First-principles data

formula	system	functional	remark	result
amorphous HfO2 surface with an OH density of 6.7 nm⁻²	reaction O-H* + HfCp(NMe2)3 → O-Hf(C5H5)(NMe2)2* + HNMe2 (HfCp(NMe2)3 = (cyclopentadienyl)tris(dimethylamido)hafnium) at a full inhibitor layer of butyl(dimethylamino)dimethylsilane (bound by SiMe2(nBu)(NMe2) + H* → SiC6H15* + C2H7N; 2.5 per nm²), less one molecule per cell,, 1.19 nm² cell	r²SCAN+rVV10	one patch of a glass that a learned potential made	r‡(H–N) for the reacting atoms 1.41 angstrom; r‡(Hf–O) for the reacting atoms 2.35 angstrom; r‡(O–H) for the reacting atoms 1.14 angstrom; r‡(Hf–N) for the reacting atoms 2.25 angstrom
amorphous SiO2 surface with an OH density of 4.1 nm⁻²	reaction O-H* + Mo(NtBu)2(NMe2)2 → O-Mo(NtBu)2(NMe2)* + HNMe2 (Mo(NtBu)2(NMe2)2 = bis(tert-butylimido)bis(dimethylamido)molybdenum) at a full inhibitor layer of trimethoxy(propyl)silane (bound by Si(nPr)(OMe)3 + H* → SiC5H13O2* + CH4O; 2.8 per nm²), less one molecule per cell,, 1.45 nm² cell	r²SCAN+rVV10	one patch of a glass that a learned potential made; the slab has a lower form	r‡(H–N) for the reacting atoms 1.08 angstrom; r‡(Mo–O) for the reacting atoms 3.04 angstrom; r‡(O–H) for the reacting atoms 1.51 angstrom; r‡(Mo–N) for the reacting atoms 2.15 angstrom